Relaxed structures from a DFT study of an extra F atom in amorphous Cu50Ta50

They can include metastable forms, forms that only their symmetry keeps from distorting, and reference structures, such as a clean host or a free molecule. Many lattices were held, and may come from another functional. Learned potentials proposed many of the starting structures, and made any amorphous part.

A cell of the glass after its guest was taken out (50 Cu and 50 Ta atoms), relaxed in r2SCAN:
100
Lattice="11.3903 -0.0814 0.0946 -0.0806 11.4933 0.0145 0.0955 0.0146 11.4784" pbc="T T T"
Cu 4.345 9.622 0.078
Ta 1.684 8.506 0.164
Cu 7.886 0.807 0.358
Ta 6.764 3.329 0.417
Ta 11.257 1.407 0.466
Cu 10.825 6.301 0.996
Cu 3.846 7.181 1.032
Cu 6.736 10.142 1.332
Ta 8.286 7.7 1.386
Ta 0.405 4.003 1.595
Ta 3.154 4.729 1.745
Ta 8.891 4.795 1.696
Ta 6.106 5.604 1.931
Ta 9.482 11.095 1.905
Cu 9.116 2.316 2.057
Cu 4.929 2.728 2.101
Ta 0.929 10.899 2.093
Ta 2.404 1.954 2.163
Cu 1.54 6.739 2.156
Ta 10.66 8.567 2.23
Ta 4.119 11.114 2.284
Cu 2.905 8.908 2.444
Ta 6.65 1.004 2.642
Ta 5.713 8.204 2.764
Cu 10.818 6.155 3.408
Ta 11.306 1.707 3.579
Ta 7.246 3.729 3.72
Ta 8.144 9.445 3.727
Ta 8.251 6.517 3.908
Ta 3.572 6.643 3.913
Cu 8.737 0.885 3.979
Ta 1.477 4.696 4.001
Cu 9.913 3.976 4.05
Cu 5.907 10.465 4.233
Ta 4.359 3.891 4.256
Ta 1.175 8.419 4.258
Ta 1.914 11.297 4.496
Ta 4.48 1.043 4.616
Ta 10.559 10.551 4.614
Cu 5.965 5.905 4.746
Cu 2.216 2.386 5.043
Cu 10.137 7.943 5.042
Ta 3.692 9.282 5.097
Cu 6.26 8.3 5.417
Cu 6.671 2.002 5.493
Cu 9.648 1.919 5.795
Cu 7.631 11.384 5.822
Cu 0.058 3.545 5.907
Cu 10.649 5.732 5.892
Cu 0.462 1.029 6.194
Cu 2.841 4.825 6.202
Cu 1.92 7.138 6.409
Cu 8.892 4.08 6.494
Ta 8.619 9.177 6.626
Cu 5.439 10.577 6.636
Cu 4.173 2.72 6.726
Ta 7.767 6.561 6.773
Ta 0.832 9.753 6.783
Ta 6.242 4.221 6.87
Ta 4.586 6.647 6.865
Ta 3.034 0.142 7.07
Cu 9.899 -0.037 7.244
Cu 10.644 7.516 7.54
Cu 8.107 1.901 7.57
Ta 1.789 2.794 7.59
Cu 3.446 9.024 7.618
Cu 5.68 1.227 7.776
Cu 7.444 10.977 8.195
Ta 0.805 5.327 8.255
Ta 6.021 8.646 8.281
Cu 9.511 5.511 8.546
Ta 10.577 2.778 8.654
Cu 1.436 7.878 8.719
Ta 3.537 4.683 8.797
Cu 10.427 9.639 8.801
Ta 0.785 0.553 8.883
Ta 6.304 5.897 9.077
Cu 3.609 1.678 9.224
Cu 7.986 3.769 9.176
Ta 8.394 8.02 9.205
Cu 4.601 10.826 9.206
Cu 5.582 3.236 9.417
Cu 2.265 9.986 9.446
Cu 7.16 1.475 9.719
Ta 3.85 7.428 9.691
Ta 9.496 0.362 9.807
Ta 10.806 7.364 10.299
Ta 1.602 3.149 10.426
Cu 6.743 10.314 10.377
Cu 10.735 4.654 10.639
Ta 1.825 5.827 10.911
Cu 8.315 5.758 10.858
Cu 9.28 2.822 11.061
Cu 4.782 5.317 11.125
Ta 6.259 7.716 11.227
Cu 8.907 9.573 11.205
Ta 11.358 10.264 11.166
Ta 2.595 0.288 11.271
Cu 3.989 3.018 11.32
Ta 5.38 0.86 11.503

A cell of the glass after its guest was taken out (50 Cu and 50 Ta atoms), relaxed in r2SCAN:
100
Lattice="11.3903 -0.0814 0.0946 -0.0806 11.4933 0.0145 0.0955 0.0146 11.4784" pbc="T T T"
Cu 4.371 9.614 0.194
Ta 1.69 8.539 0.285
Cu 7.877 0.812 0.371
Ta 6.757 3.337 0.417
Ta 11.25 1.389 0.465
Cu 10.792 6.369 0.901
Cu 3.871 7.162 1.053
Ta 8.285 7.727 1.411
Cu 6.698 10.176 1.377
Ta 0.392 4.028 1.567
Ta 3.157 4.724 1.735
Ta 8.889 4.809 1.697
Ta 9.471 11.118 1.944
Ta 6.116 5.599 1.953
Ta 2.376 1.974 2.13
Cu 9.119 2.333 2.069
Cu 4.913 2.706 2.104
Cu 1.534 6.695 2.126
Ta 0.928 10.9 2.083
Ta 10.624 8.568 2.259
Ta 4.083 11.197 2.299
Cu 3.044 8.916 2.457
Ta 6.66 1.025 2.664
Ta 5.74 8.19 2.79
Cu 10.805 6.144 3.347
Ta 11.313 1.707 3.579
Ta 7.25 3.735 3.748
Ta 8.142 9.459 3.755
Ta 8.256 6.518 3.928
Ta 3.566 6.615 3.907
Cu 8.743 0.929 4.009
Cu 9.913 3.966 4.043
Ta 1.458 4.69 4.01
Ta 1.196 8.496 4.105
Cu 5.865 10.451 4.194
Ta 4.37 3.893 4.258
Ta 1.948 11.323 4.488
Ta 10.57 10.561 4.618
Ta 4.513 1.058 4.663
Cu 5.954 5.94 4.766
Cu 2.233 2.398 5.049
Cu 10.182 7.944 5.032
Ta 3.661 9.243 5.141
Cu 6.282 8.334 5.441
Cu 6.671 2.049 5.562
Cu 9.65 1.938 5.831
Cu 10.633 5.7 5.832
Cu 7.6 11.373 5.805
Cu 0.072 3.516 5.913
Cu 1.755 6.973 6.11
Cu 0.482 1.002 6.193
Cu 2.883 4.78 6.21
Cu 8.858 4.099 6.501
Cu 5.439 10.564 6.624
Ta 8.682 9.192 6.658
Ta 0.877 9.667 6.72
Cu 4.224 2.696 6.787
Ta 7.766 6.603 6.79
Ta 6.192 4.308 6.883
Ta 4.532 6.708 6.89
Ta 3.032 0.104 7.092
Cu 9.902 -0.011 7.239
Cu 10.714 7.487 7.494
Cu 8.077 1.916 7.591
Ta 1.823 2.743 7.598
Cu 3.494 9.082 7.669
Cu 5.651 1.136 7.871
Ta 0.707 5.192 8.18
Cu 7.467 10.988 8.196
Ta 6.062 8.674 8.293
Cu 1.762 7.498 8.439
Cu 9.477 5.546 8.545
Ta 10.559 2.734 8.66
Cu 10.51 9.658 8.737
Ta 3.5 4.765 8.8
Ta 0.771 0.521 8.898
Ta 6.34 5.938 9.105
Cu 7.979 3.792 9.203
Ta 8.476 8.069 9.23
Cu 3.597 1.671 9.254
Cu 4.409 10.74 9.324
Cu 5.553 3.275 9.395
Cu 1.972 9.757 9.403
Cu 7.161 1.519 9.746
Ta 9.48 0.374 9.803
Ta 3.924 7.518 9.77
Ta 11.04 7.393 10.136
Ta 1.582 3.156 10.414
Cu 6.656 10.354 10.367
Cu 10.748 4.671 10.611
Cu 8.402 5.816 10.858
Ta 1.851 5.869 10.907
Cu 9.289 2.846 11.084
Cu 4.807 5.326 11.128
Ta 2.553 0.222 11.226
Ta 11.26 10.22 11.188
Cu 3.977 3.038 11.312
Ta 6.299 7.732 11.256
Cu 8.762 9.673 11.262
Ta 5.355 0.874 11.493

A cell of the glass with one added F atom (50 Cu, 1 F and 50 Ta atoms), relaxed in r2SCAN:
101
Lattice="11.3903 -0.0814 0.0946 -0.0806 11.4933 0.0145 0.0955 0.0146 11.4784" pbc="T T T"
Ta 5.23 0.811 0.262
Cu 7.846 0.782 0.413
Ta 6.745 3.312 0.444
Ta 11.226 1.43 0.48
Ta 1.893 8.776 0.569
Cu 3.897 7.179 1.069
Cu 10.784 6.261 1.156
Ta 8.302 7.678 1.443
Cu 6.665 10.112 1.465
Ta 0.414 3.969 1.613
Ta 3.192 4.764 1.76
Ta 8.893 4.764 1.796
Ta 9.475 11.113 1.933
Ta 6.145 5.583 1.985
Cu 9.054 2.299 2.092
Ta 0.911 11.02 2.11
Cu 5.003 2.891 2.201
Cu 1.532 6.707 2.198
Ta 10.721 8.587 2.24
Ta 2.489 1.979 2.291
Ta 3.85 10.843 2.415
Ta 6.561 1.017 2.675
Ta 5.918 8.071 2.925
F 3.804 8.737 3.301
Ta 11.256 1.767 3.621
Cu 10.905 6.134 3.553
Ta 7.256 3.751 3.807
Ta 1.473 8.844 3.807
Ta 8.235 9.43 3.81
Ta 3.57 6.517 3.947
Cu 8.686 0.898 4.009
Ta 1.504 4.549 3.985
Ta 8.333 6.574 4.003
Cu 9.896 3.997 4.153
Cu 5.961 10.475 4.218
Ta 4.341 3.938 4.362
Ta 1.992 0.007 4.566
Ta 10.626 10.61 4.621
Ta 4.543 1.048 4.728
Cu 6.014 5.942 4.771
Cu 10.479 8.052 5.055
Cu 2.24 2.444 5.187
Ta 3.722 9.551 5.341
Cu 1.088 6.765 5.398
Cu 6.823 1.958 5.549
Cu 6.311 8.365 5.54
Cu 9.684 1.894 5.85
Cu 7.755 11.299 5.873
Cu 0.038 3.662 6.021
Cu 10.251 5.748 6.014
Cu 0.468 1.075 6.315
Cu 2.698 4.941 6.272
Cu 8.79 3.955 6.639
Ta 8.728 9.082 6.654
Cu 5.564 10.658 6.714
Cu 4.093 2.821 6.806
Ta 7.744 6.517 6.835
Ta 0.961 9.736 6.792
Ta 6.189 4.211 6.901
Ta 4.676 6.689 6.871
Ta 3.105 0.212 7.169
Cu 2.235 7.231 7.344
Cu 9.865 11.403 7.324
Cu 10.76 7.49 7.636
Cu 5.702 1.377 7.718
Cu 8.175 1.766 7.69
Ta 1.758 2.847 7.72
Cu 3.615 9.169 7.784
Cu 7.51 10.895 8.256
Ta 0.738 5.361 8.409
Ta 6.087 8.645 8.407
Ta 10.55 2.752 8.748
Cu 9.451 5.497 8.656
Cu 10.498 9.604 8.835
Ta 3.462 4.804 8.864
Ta 0.813 0.542 8.951
Ta 6.309 5.883 9.125
Cu 7.924 3.683 9.221
Cu 1.253 8.267 9.207
Cu 4.837 11.017 9.236
Cu 3.619 1.727 9.306
Ta 8.416 8.012 9.286
Cu 5.516 3.28 9.473
Cu 2.532 10.163 9.6
Cu 6.995 1.365 9.773
Ta 3.805 7.454 9.769
Ta 9.477 0.331 9.868
Ta 1.603 3.211 10.502
Ta 10.678 7.312 10.466
Cu 6.822 10.312 10.509
Cu 10.691 4.641 10.752
Cu 8.26 5.712 10.952
Ta 1.763 5.958 11.029
Cu 9.237 2.801 11.113
Ta 0.03 10.3 11.064
Cu 4.803 5.296 11.152
Ta 6.263 7.698 11.302
Cu 8.978 9.547 11.29
Ta 2.618 0.37 11.396
Cu 3.988 3.001 11.416
Cu 4.485 9.662 11.464
